When the CoIr$_{2}$(001) surface in #15 (4.3 Å film) is calculated with DFT (r2SCAN) (remark: doubtful: it includes the strain energy of another functional's geometry), the surface energy per unit area is 2.17 J m-2.
We ran GLLB-SC on Cd6Te3S2Se in Cm and found that its conduction-band effective mass is 0.11 m0.